Compound  Symmetry  Case  Functional  Compression modulus [GPa]
Al6Zn6LuY2  Fmmm, orthorhombic  -  PET-OMat-S (machine-learned potential)  80
InAl5As3Bi3  P3m1, trigonal  keeping the InAl5As3Sb3 lattice  DFT (PBEsol)  63